We ran r2SCAN+rVV10 on hexagonal V3Ta2Ge [P63/mmc] (partner: sapphire(0001)) and found that its adhesion energy per unit area on α-Al2O3(0001) calculated with r2SCAN+rVV10 is 3.31 J/m².